Task: estimate the HSE result for Cs2PbHfSe4 in P2/m.
Answer: mean atomic volume 32.2 A^3/atom

Q: What does GGA-PBEsol give for YSb2O4Cl in P4/mmm?
A: The θ_D from the mean sound velocity is 375.5 K.